{"compound": "TiMoMgC", "space_group": "P63mc, No. 186", "method": "OFR2", "remark": "doubtful: it includes the strain energy of another functional's geometry", "E_form [eV atom⁻¹]": -0.34}
{"compound": "Rh2PtTi4", "space_group": "R-3m, No. 166", "method": "r2SCAN-L", "remark": "doubtful: it includes the strain energy of another functional's geometry", "E_form [eV atom⁻¹]": -0.58}
{"compound": "ordered Sr0.5Ca0.5AgAs0.5P0.5", "space_group": "P3m1, No. 156", "system": "superlattice, 1/1 stacking", "method": "PET-OMAD-S (machine-learned potential)", "E_form [eV atom⁻¹]": -0.78}
{"compound": "CdRu2P", "space_group": "Cmcm, No. 63", "method": "GGA-PBEsol", "E_form [eV atom⁻¹]": -0.29}
{"compound": "ZrNbC", "space_group": "P-3m1, No. 164", "system": "superlattice, 2/2 stacking", "method": "PET-OMat-S (machine-learned potential)", "E_form [eV atom⁻¹]": -0.55}
{"compound": "CaPt2BiSb", "space_group": "P21/m", "method": "LDA", "remark": "doubtful: it includes the strain energy of another functional's geometry", "E_form [eV atom⁻¹]": -0.55}
{"compound": "YPt2Ge", "space_group": "P63/mmc, No. 194", "method": "PET-OMat-S (machine-learned potential)", "E_form [eV atom⁻¹]": -0.98}
{"compound": "BaAg2Ge2", "space_group": "I4/mmm, No. 139", "method": "GGA-PBEsol", "E_form [eV atom⁻¹]": -0.38}
{"compound": "Pd2Si", "space_group": "Fm-3m, No. 225", "method": "RPA@r2SCAN", "E_form [eV atom⁻¹]": -0.56, "experimental value": "Pd2Si (P-62m): formation enthalpy -240 kJ/mol, or -0.828 eV/atom (298 K)"}
{"compound": "PtPdNiAl", "space_group": "Pmmm, No. 47", "method": "PET-OMat-S (machine-learned potential)", "E_form [eV atom⁻¹]": -0.62}
{"compound": "ordered TiIrSi0.5Ge0.5", "space_group": "P-6m2, No. 187", "method": "GGA-PBEsol", "E_form [eV atom⁻¹]": -0.84}
{"compound": "MgYCuP2", "space_group": "P3m1, No. 156", "method": "MS-B86bl", "E_form [eV atom⁻¹]": -0.94}
{"compound": "TaNbPd", "space_group": "P4/mbm, No. 127", "system": "superlattice, 1/1 stacking", "method": "LDA", "E_form [eV atom⁻¹]": -0.10}
{"compound": "ordered Zr0.5Ti0.5Se2", "space_group": "P2/m, No. 10", "method": "r2SCAN+D3(BJ)", "E_form [eV atom⁻¹]": -1.42}
{"compound": "ordered Fe2TiSi0.5Ge0.5", "space_group": "P4/mmm, No. 123", "system": "superlattice, 1/1 stacking", "method": "PET-OMat-S+D3(BJ) (machine-learned potential)", "E_form [eV atom⁻¹]": -0.69}
{"compound": "ScCoB2", "space_group": "Amm2, No. 38", "method": "GGA-PBEsol", "E_form [eV atom⁻¹]": -0.32}
{"compound": "Cs2LaScCd2S6", "space_group": "C2/m", "system": "1 + 1 superlattice", "method": "r²SCAN", "E_form [eV atom⁻¹]": -1.63}
{"compound": "Ir2TeSeF2", "space_group": "P3m1, No. 156", "system": "superlattice, 1/1 stacking", "method": "r²SCAN", "remark": "doubtful: it includes the strain energy of another functional's geometry", "E_form [eV atom⁻¹]": -0.80}
{"compound": "Hf2CuPd", "space_group": "P21/m", "system": "4 + 4 superlattice", "method": "PET-OMAD-S (machine-learned potential)", "E_form [eV atom⁻¹]": -0.41}
{"compound": "TaMo2", "space_group": "Fd-3m, No. 227", "method": "RPA@PBEsol", "remark": "doubtful: it includes the strain energy of another functional's geometry", "E_form [eV atom⁻¹]": 0.06}
{"compound": "FeCoSi", "space_group": "Pnma, No. 62", "method": "PET-OMat-S (machine-learned potential)", "E_form [eV atom⁻¹]": -0.39}
{"compound": "RbScS2", "space_group": "R3m, No. 160", "method": "PET-OMAD-S (machine-learned potential)", "E_form [eV atom⁻¹]": -1.77}
{"compound": "ordered MgAgAs0.5P0.5", "space_group": "P4mm, No. 99", "system": "superlattice, 1/1 stacking", "method": "GGA-PBEsol", "E_form [eV atom⁻¹]": -0.30}
{"compound": "CaNiSnGe2", "space_group": "I4mm, No. 107", "method": "PET-OMat-S (machine-learned potential)", "E_form [eV atom⁻¹]": -0.38}